Simulation summary

Compound  Space group  Case  Method  Remark  Result
Sr5SnSe6  C2/m  electrons  HSE06 with spin–orbit coupling  -  thermoelectric power at 600 K and a carrier density of 1e+18 cm⁻³ -580 uV/K; thermoelectric power at 600 K and a carrier density of 1e+19 cm⁻³ -382 uV/K; thermoelectric power at 600 K and a carrier density of 1e+20 cm⁻³ -193 uV/K; thermoelectric power at 600 K and a carrier density of 1e+21 cm⁻³ -50 uV/K
HfGeTe4  Cmc21  electrons  HSE06 with spin–orbit coupling  -  thermoelectric power at 600 K and a carrier density of 1e+18 cm⁻³ -567 uV/K; thermoelectric power at 600 K and a carrier density of 1e+19 cm⁻³ -380 uV/K; thermoelectric power at 600 K and a carrier density of 1e+20 cm⁻³ -199 uV/K; thermoelectric power at 600 K and a carrier density of 1e+21 cm⁻³ -63 uV/K
CsYMo2O8  P2/c  holes  HSE06 with spin–orbit coupling  -  thermoelectric power at 600 K and a carrier density of 1e+18 cm⁻³ 797 uV/K; thermoelectric power at 600 K and a carrier density of 1e+19 cm⁻³ 599 uV/K; thermoelectric power at 600 K and a carrier density of 1e+20 cm⁻³ 400 uV/K; thermoelectric power at 600 K and a carrier density of 1e+21 cm⁻³ 200 uV/K
monoclinic GaCuBaF6  C2  negative charge carriers (e⁻)  r2SCAN with spin–orbit coupling  -  thermoelectric power at 600 K and a carrier density of 1e+18 cm⁻³ -530 uV/K; thermoelectric power at 600 K and a carrier density of 1e+19 cm⁻³ -334 uV/K; thermoelectric power at 600 K and a carrier density of 1e+20 cm⁻³ -152 uV/K
CaTiSiO5  C2/c  electrons  r2SCAN with spin–orbit coupling  -  thermoelectric power at 600 K and a carrier density of 1e+18 cm⁻³ -785 uV/K; thermoelectric power at 600 K and a carrier density of 1e+19 cm⁻³ -587 uV/K; thermoelectric power at 600 K and a carrier density of 1e+20 cm⁻³ -390 uV/K; thermoelectric power at 600 K and a carrier density of 1e+21 cm⁻³ -206 uV/K
tetragonal NbMgLaSrO6  I-4  negative charge carriers (e⁻)  HSE06 with spin–orbit coupling  -  thermoelectric power at 600 K and a carrier density of 1e+18 cm⁻³ -785 uV/K; thermoelectric power at 600 K and a carrier density of 1e+19 cm⁻³ -587 uV/K; thermoelectric power at 600 K and a carrier density of 1e+20 cm⁻³ -389 uV/K; thermoelectric power at 600 K and a carrier density of 1e+21 cm⁻³ -196 uV/K
hexagonal MoTe2  P-6m2  negative charge carriers (e⁻)  r2SCAN with spin–orbit coupling  The undoped crystal's own electrons and holes change the coefficient by 10 μV/K or more up to 10¹⁹ per cm³ at 900 K, and the second set's often at heavier doping and lower temperature too. Those values hang on the gap, and on giving electrons and holes the same relaxation time. r2SCAN usually makes a gap too narrow. HSE06 gives these bands a gap of 1.17 eV  thermoelectric power at 600 K and a carrier density of 1e+18 cm⁻³ -702 uV/K; thermoelectric power at 600 K and a carrier density of 1e+19 cm⁻³ -506 uV/K; thermoelectric power at 600 K and a carrier density of 1e+20 cm⁻³ -311 uV/K; thermoelectric power at 600 K and a carrier density of 1e+21 cm⁻³ -138 uV/K
orthorhombic Ba3ScCO3F7  Cmcm  hole transport  HSE06 with spin–orbit coupling  The holes are so heavy that they may hop rather than move in bands, which the calculation assumes  thermoelectric power at 600 K and a carrier density of 1e+18 cm⁻³ 796 uV/K; thermoelectric power at 600 K and a carrier density of 1e+19 cm⁻³ 597 uV/K; thermoelectric power at 600 K and a carrier density of 1e+20 cm⁻³ 398 uV/K; thermoelectric power at 600 K and a carrier density of 1e+21 cm⁻³ 195 uV/K
orthorhombic NbInBa4O8  Cmmm  hole transport  HSE06 with spin–orbit coupling  -  thermoelectric power at 600 K and a carrier density of 1e+18 cm⁻³ 763 uV/K; thermoelectric power at 600 K and a carrier density of 1e+19 cm⁻³ 565 uV/K; thermoelectric power at 600 K and a carrier density of 1e+20 cm⁻³ 372 uV/K; thermoelectric power at 600 K and a carrier density of 1e+21 cm⁻³ 201 uV/K
orthorhombic Hg2MgS3  Cmc21  negative charge carriers (e⁻)  r2SCAN with spin–orbit coupling  -  thermoelectric power at 600 K and a carrier density of 1e+18 cm⁻³ -352 uV/K; thermoelectric power at 600 K and a carrier density of 1e+19 cm⁻³ -170 uV/K; thermoelectric power at 600 K and a carrier density of 1e+20 cm⁻³ -55 uV/K
monoclinic Na2HPO4  P21/c  negative charge carriers (e⁻)  r2SCAN with spin–orbit coupling  -  thermoelectric power at 600 K and a carrier density of 1e+18 cm⁻³ -496 uV/K; thermoelectric power at 600 K and a carrier density of 1e+19 cm⁻³ -300 uV/K; thermoelectric power at 600 K and a carrier density of 1e+20 cm⁻³ -126 uV/K
CuInTeS  Cc  electrons  HSE06 with spin–orbit coupling  -  thermoelectric power at 600 K and a carrier density of 1e+18 cm⁻³ -320 uV/K; thermoelectric power at 600 K and a carrier density of 1e+19 cm⁻³ -145 uV/K; thermoelectric power at 600 K and a carrier density of 1e+20 cm⁻³ -58 uV/K
monoclinic PtSeO3  P21/m  hole transport  r2SCAN with spin–orbit coupling  -  thermoelectric power at 600 K and a carrier density of 1e+18 cm⁻³ 771 uV/K; thermoelectric power at 600 K and a carrier density of 1e+19 cm⁻³ 573 uV/K; thermoelectric power at 600 K and a carrier density of 1e+20 cm⁻³ 376 uV/K; thermoelectric power at 600 K and a carrier density of 1e+21 cm⁻³ 188 uV/K
orthorhombic RhLaO3  Pnma  hole transport  HSE06 with spin–orbit coupling  -  thermoelectric power at 600 K and a carrier density of 1e+18 cm⁻³ 713 uV/K; thermoelectric power at 600 K and a carrier density of 1e+19 cm⁻³ 515 uV/K; thermoelectric power at 600 K and a carrier density of 1e+20 cm⁻³ 321 uV/K; thermoelectric power at 600 K and a carrier density of 1e+21 cm⁻³ 155 uV/K
orthorhombic InScO3  Pnma  negative charge carriers (e⁻)  HSE06 with spin–orbit coupling  -  thermoelectric power at 600 K and a carrier density of 1e+18 cm⁻³ -471 uV/K; thermoelectric power at 600 K and a carrier density of 1e+19 cm⁻³ -276 uV/K; thermoelectric power at 600 K and a carrier density of 1e+20 cm⁻³ -108 uV/K
orthorhombic BaSi2  -  hole transport  HSE06 with spin–orbit coupling  -  thermoelectric power at 600 K and a carrier density of 1e+18 cm⁻³ 593 uV/K; thermoelectric power at 600 K and a carrier density of 1e+19 cm⁻³ 396 uV/K; thermoelectric power at 600 K and a carrier density of 1e+20 cm⁻³ 213 uV/K; thermoelectric power at 600 K and a carrier density of 1e+21 cm⁻³ 79 uV/K
tetragonal SnBeAg2Se4  I-42m  negative charge carriers (e⁻)  r2SCAN with spin–orbit coupling  The undoped crystal's own electrons and holes change the coefficient by 10 μV/K or more up to 10¹⁹ per cm³ at 600 K and up to 10¹⁹ at 900 K, and the second set's often at heavier doping and lower temperature too. Those values hang on the gap, and on giving electrons and holes the same relaxation time. r2SCAN usually makes a gap too narrow. HSE06 gives these bands a gap of 0.64 eV  thermoelectric power at 600 K and a carrier density of 1e+18 cm⁻³ -122 uV/K; thermoelectric power at 600 K and a carrier density of 1e+19 cm⁻³ -147 uV/K; thermoelectric power at 600 K and a carrier density of 1e+20 cm⁻³ -114 uV/K
hexagonal Mo3WSe8  P-6m2  hole transport  r2SCAN with spin–orbit coupling  The undoped crystal's own electrons and holes change the coefficient by 10 μV/K or more up to 10¹⁸ per cm³ at 900 K, and the second set's often at heavier doping and lower temperature too. Those values hang on the gap, and on giving electrons and holes the same relaxation time. r2SCAN usually makes a gap too narrow  thermoelectric power at 600 K and a carrier density of 1e+18 cm⁻³ 589 uV/K; thermoelectric power at 600 K and a carrier density of 1e+19 cm⁻³ 391 uV/K; thermoelectric power at 600 K and a carrier density of 1e+20 cm⁻³ 200 uV/K; thermoelectric power at 600 K and a carrier density of 1e+21 cm⁻³ 74 uV/K
Sm2(CN2)3  C2/m  holes  HSE06  -  thermoelectric power at 600 K and a carrier density of 1e+18 cm⁻³ 719 uV/K; thermoelectric power at 600 K and a carrier density of 1e+19 cm⁻³ 520 uV/K; thermoelectric power at 600 K and a carrier density of 1e+20 cm⁻³ 324 uV/K; thermoelectric power at 600 K and a carrier density of 1e+21 cm⁻³ 142 uV/K
monoclinic Sb2AsS2  C2/m  hole transport  r2SCAN with spin–orbit coupling  The undoped crystal's own electrons and holes change the coefficient by 10 μV/K or more up to 10¹⁸ per cm³ at 600 K and up to 10¹⁹ at 900 K, and the second set's often at heavier doping and lower temperature too. Those values, of which some even have their sign reversed, hang on the gap, and on giving electrons and holes the same relaxation time. r2SCAN usually makes a gap too narrow. HSE06 gives these bands a gap of 0.59 eV  thermoelectric power at 600 K and a carrier density of 1e+18 cm⁻³ 126 uV/K; thermoelectric power at 600 K and a carrier density of 1e+19 cm⁻³ 264 uV/K; thermoelectric power at 600 K and a carrier density of 1e+20 cm⁻³ 113 uV/K
Sr5Ta4O15  P-3m1  holes  r2SCAN with spin–orbit coupling  -  thermoelectric power at 600 K and a carrier density of 1e+18 cm⁻³ 685 uV/K; thermoelectric power at 600 K and a carrier density of 1e+19 cm⁻³ 488 uV/K; thermoelectric power at 600 K and a carrier density of 1e+20 cm⁻³ 294 uV/K; thermoelectric power at 600 K and a carrier density of 1e+21 cm⁻³ 142 uV/K
tetragonal CsAlN4H8  P4/n  hole transport  HSE06 with spin–orbit coupling  The holes are so heavy that they may hop rather than move in bands, which the calculation assumes  thermoelectric power at 600 K and a carrier density of 1e+18 cm⁻³ 809 uV/K; thermoelectric power at 600 K and a carrier density of 1e+19 cm⁻³ 610 uV/K; thermoelectric power at 600 K and a carrier density of 1e+20 cm⁻³ 412 uV/K; thermoelectric power at 600 K and a carrier density of 1e+21 cm⁻³ 209 uV/K
monoclinic AuAgBaGeSe4  C2  hole transport  r2SCAN with spin–orbit coupling  The undoped crystal's own electrons and holes change the coefficient by 10 μV/K or more up to 10¹⁸ per cm³ at 600 K and up to 10¹⁹ at 900 K, and the second set's often at heavier doping and lower temperature too. Those values hang on the gap, and on giving electrons and holes the same relaxation time. r2SCAN usually makes a gap too narrow. HSE06 gives these bands a gap of 0.81 eV  thermoelectric power at 600 K and a carrier density of 1e+18 cm⁻³ 292 uV/K; thermoelectric power at 600 K and a carrier density of 1e+19 cm⁻³ 281 uV/K; thermoelectric power at 600 K and a carrier density of 1e+20 cm⁻³ 112 uV/K
ZnAu2(CN)8·8H2O  P-1  holes  r2SCAN with spin–orbit coupling  The holes are so heavy that they may hop rather than move in bands, which the calculation assumes  thermoelectric power at 600 K and a carrier density of 1e+18 cm⁻³ 715 uV/K; thermoelectric power at 600 K and a carrier density of 1e+19 cm⁻³ 516 uV/K; thermoelectric power at 600 K and a carrier density of 1e+20 cm⁻³ 316 uV/K; thermoelectric power at 600 K and a carrier density of 1e+21 cm⁻³ 95 uV/K
tetragonal PdBaTe  I41md  negative charge carriers (e⁻)  r2SCAN with spin–orbit coupling  The undoped crystal's own electrons and holes change the coefficient by 10 μV/K or more up to 10¹⁸ per cm³ at 600 K and up to 10¹⁹ at 900 K, and the second set's often at heavier doping and lower temperature too. Those values, of which some even have their sign reversed, hang on the gap, and on giving electrons and holes the same relaxation time. r2SCAN usually makes a gap too narrow. HSE06 gives these bands a gap of 1.08 eV  thermoelectric power at 600 K and a carrier density of 1e+18 cm⁻³ -463 uV/K; thermoelectric power at 600 K and a carrier density of 1e+19 cm⁻³ -500 uV/K; thermoelectric power at 600 K and a carrier density of 1e+20 cm⁻³ -325 uV/K; thermoelectric power at 600 K and a carrier density of 1e+21 cm⁻³ -164 uV/K
monoclinic Zn2Ge3O8  C2/m  hole transport  r2SCAN with spin–orbit coupling  -  thermoelectric power at 600 K and a carrier density of 1e+18 cm⁻³ 728 uV/K; thermoelectric power at 600 K and a carrier density of 1e+19 cm⁻³ 530 uV/K; thermoelectric power at 600 K and a carrier density of 1e+20 cm⁻³ 332 uV/K; thermoelectric power at 600 K and a carrier density of 1e+21 cm⁻³ 141 uV/K
tetragonal YOF  P4/nmm  hole transport  r2SCAN with spin–orbit coupling  -  thermoelectric power at 600 K and a carrier density of 1e+18 cm⁻³ 839 uV/K; thermoelectric power at 600 K and a carrier density of 1e+19 cm⁻³ 641 uV/K; thermoelectric power at 600 K and a carrier density of 1e+20 cm⁻³ 443 uV/K; thermoelectric power at 600 K and a carrier density of 1e+21 cm⁻³ 245 uV/K
monoclinic ZnLa2O4  C2/m  negative charge carriers (e⁻)  r2SCAN with spin–orbit coupling  -  thermoelectric power at 600 K and a carrier density of 1e+18 cm⁻³ -513 uV/K; thermoelectric power at 600 K and a carrier density of 1e+19 cm⁻³ -317 uV/K; thermoelectric power at 600 K and a carrier density of 1e+20 cm⁻³ -139 uV/K
rhombohedral GeSb2Te4  R3m  hole transport  HSE06 with spin–orbit coupling  -  thermoelectric power at 600 K and a carrier density of 1e+18 cm⁻³ 21 uV/K; thermoelectric power at 600 K and a carrier density of 1e+19 cm⁻³ 42 uV/K; thermoelectric power at 600 K and a carrier density of 1e+20 cm⁻³ 92 uV/K; thermoelectric power at 600 K and a carrier density of 1e+21 cm⁻³ 33 uV/K
orthorhombic LiSrTa2O7H  Ama2  negative charge carriers (e⁻)  HSE06 with spin–orbit coupling  -  thermoelectric power at 600 K and a carrier density of 1e+18 cm⁻³ -537 uV/K; thermoelectric power at 600 K and a carrier density of 1e+19 cm⁻³ -338 uV/K; thermoelectric power at 600 K and a carrier density of 1e+20 cm⁻³ -143 uV/K
tetragonal Pd4TiZr2Sb4  I-42m  negative charge carriers (e⁻)  r2SCAN with spin–orbit coupling  The undoped crystal's own electrons and holes change the coefficient by 10 μV/K or more up to 10¹⁸ per cm³ at 600 K and up to 10¹⁹ at 900 K, and the second set's often at heavier doping and lower temperature too. Those values hang on the gap, and on giving electrons and holes the same relaxation time. HSE06 gives these bands a gap of 0.79 eV  thermoelectric power at 600 K and a carrier density of 1e+18 cm⁻³ -542 uV/K; thermoelectric power at 600 K and a carrier density of 1e+19 cm⁻³ -491 uV/K; thermoelectric power at 600 K and a carrier density of 1e+20 cm⁻³ -301 uV/K; thermoelectric power at 600 K and a carrier density of 1e+21 cm⁻³ -133 uV/K
hexagonal WSe2  P-6m2  negative charge carriers (e⁻)  r2SCAN with spin–orbit coupling  The undoped crystal's own electrons and holes change the coefficient by 10 μV/K or more up to 10¹⁸ per cm³ at 900 K, and the second set's often at heavier doping and lower temperature too. Those values hang on the gap, and on giving electrons and holes the same relaxation time. r2SCAN usually makes a gap too narrow. HSE06 gives these bands a gap of 1.46 eV  thermoelectric power at 600 K and a carrier density of 1e+18 cm⁻³ -661 uV/K; thermoelectric power at 600 K and a carrier density of 1e+19 cm⁻³ -463 uV/K; thermoelectric power at 600 K and a carrier density of 1e+20 cm⁻³ -272 uV/K; thermoelectric power at 600 K and a carrier density of 1e+21 cm⁻³ -117 uV/K